CuO2 (space group P42/mnm)
functional: PBE
density of states within about 0.2 eV of the Fermi energy: 1.009 states/eV per atom
relative energy E_rel (reference: Cmcm structure): -46.54 meV atom⁻¹

MoFe2Al (space group Fm-3m)
functional: r2SCAN
remark: not the ground state; doubtful: the cell isn't fully relaxed
volume: 12.3 A^3/atom